Calculated properties

| Crystal | Symmetry | Theory | Photon energy at which the direct absorption coefficient reaches 1 μm⁻¹ [eV] | Calculated E_onset − Eg [eV] | Photon energy at which the direct absorption coefficient reaches 10 μm⁻¹ [eV] | Linear absorption coefficient (direct transitions, 589 nm) [per μm] | Ideal solar cell efficiency for a 0.5 μm thick absorber with direct absorption only [%] |
|---|---|---|---|---|---|---|---|
| hexagonal Ba6Sc2Ti4O17 | #194 | r2SCAN shifted to the HSE06 gap | 4.47 | 0.25 | 5.00 | 0.00 | 0.0 |
| monoclinic C12H14N6O | #9 | r2SCAN+rVV10 shifted to the HSE06 gap | 5.74 | 0.00 | 5.94 | 0.00 | 0.0 |